Computed values

When the Li2GeO3 (110) surface [No. 36] (4.8 Å thick layer) is calculated with PBE, the electron affinity is 2.4 eV.
When ordered Cd0.25Zn0.75O [No. 156] is calculated with PBEsol, the calculated gap between filled and empty levels is 0.117 eV.